DFT results

- MgScInS4 (Imma), Sb substituting for S (next to 1 In, 2 Mg and 1 Sc), 1 in 16: hybrid DFT (HSE06) (remark: doubtful: it includes the strain energy of another functional's geometry) substitution energy 3.59 eV
- NaGe6 (Cmcm): DFT (PBEsol) bulk modulus 52 GPa